Calculated properties

Formula; Symmetry; Functional; Remark; Mixing energy relative to Al and Ga in the Fm-3m structure [meV per atom]
tetragonal ordered Al0.5Ga0.5; P4/mmm, #123; PET-OMat-S (machine-learned potential); doubtful: the cell and its end members may not have kept one structure; 27.17